DFT results

Formula; System; Functional; Remark; Result
hydrogen diffusion along the CSL heterointerface of Ir(111) and Ta-terminated TaN(0001) in the WC structure; periodic interface cell with 16:13 surface cells, 13.9° between the lattices, TaN strain 2.7% × 2.7%; RPBE; "the same calculation in r2SCAN missed its lab check; an idealized interface"; segregation energy from its most stable site in bulk Ir (negative if bound) -1.16 eV
Sn at the Σ3 (111)[1-10] symmetric tilt grain boundary (coherent twin) in fcc Ir; 1.3 solute atoms per nm²; r2SCAN; this method missed its lab check; segregation energy from its most stable site in bulk Ir (negative if bound) (most stable site) -0.10 eV